Computed values

r²SCAN+rVV10 run on tetragonal FrBr2 (space group I4/mmm, tetragonal) (remark: without LO-TO splitting) finished: highest optical phonon frequency at Γ = 216 cm⁻¹
r²SCAN+U+rVV10 run on monoclinic InCrCl6 (space group C2, monoclinic) (remark: without LO-TO splitting) finished: highest optical phonon frequency at Γ = 347 cm⁻¹
DFT (r2SCAN) run on tetragonal Pd5GaP (space group P4/mmm, tetragonal) (remark: has imaginary modes; without LO-TO splitting) finished: highest optical phonon frequency at Γ = 336 cm⁻¹
DFT (r2SCAN) run on orthorhombic ordered In0.5Ga0.5F2 (space group Cmcm, orthorhombic) (remark: without LO-TO splitting) finished: highest optical phonon frequency at Γ = 568 cm⁻¹
r²SCAN+U run on rhombohedral GaMoF6 (space group R-3, rhombohedral) (remark: without LO-TO splitting) finished: highest optical phonon frequency at Γ = 635 cm⁻¹
DFT (r2SCAN) run on tetragonal ordered Mg0.5Hg0.25Cd0.25S (space group I-42m, tetragonal) (remark: without LO-TO splitting) finished: highest optical phonon frequency at Γ = 343 cm⁻¹
r²SCAN+U run on perovskite TmCrO3 (remark: without LO-TO splitting) finished: highest optical phonon frequency at Γ = 707 cm⁻¹
DFT (r2SCAN) run on rhombohedral DyZnPO (space group R-3m, rhombohedral) (remark: without LO-TO splitting) finished: highest optical phonon frequency at Γ = 472 cm⁻¹
r²SCAN+rVV10 run on trigonal W2MoTe6 (space group P3m1, trigonal) (remark: without LO-TO splitting) finished: highest optical phonon frequency at Γ = 293 cm⁻¹
r²SCAN+U run on orthorhombic CaFeGaO4 (space group Cmcm, orthorhombic) (remark: without LO-TO splitting) finished: highest optical phonon frequency at Γ = 719 cm⁻¹
r²SCAN+rVV10 run on rhombohedral YBr3 (space group R-3, rhombohedral) (remark: without LO-TO splitting) finished: highest optical phonon frequency at Γ = 222 cm⁻¹
r²SCAN+U run on monoclinic V(BF4)F (space group C2/c, monoclinic) (remark: has imaginary modes; without LO-TO splitting) finished: highest optical phonon frequency at Γ = 1106 cm⁻¹
r²SCAN+rVV10 run on orthorhombic Sr3SiO (space group Pnma, orthorhombic) (remark: without LO-TO splitting) finished: highest optical phonon frequency at Γ = 374 cm⁻¹
r²SCAN+rVV10 run on tetragonal Ba2OTe (space group P4/nmm, tetragonal) (remark: without LO-TO splitting) finished: highest optical phonon frequency at Γ = 380 cm⁻¹
r²SCAN+U+rVV10 run on triclinic FeSn2F6 (space group P-1, triclinic) (remark: without LO-TO splitting) finished: highest optical phonon frequency at Γ = 414 cm⁻¹
r²SCAN+rVV10 run on monoclinic AgInGa4Te8 (space group C2, monoclinic) (remark: without LO-TO splitting) finished: highest optical phonon frequency at Γ = 224 cm⁻¹